First-principles data

Crystal  Space group  Functional  Result
tetragonal Na2MgNiAs2  P4/nmm, tetragonal  r²SCAN  calculated band gap 0.00 eV
calcite-type InBO3  -  r²SCAN  Fröhlich αe 1.97; electron Fröhlich polaron binding energy E_pol 125.6 meV; dimensionless Fröhlich parameter α (holes) 4.51; large-polaron binding energy Ep (holes) 298.0 meV; ⟨ħω_LO⟩ 62 meV; high-frequency dielectric constant ε∞ used in the polaron model 3.42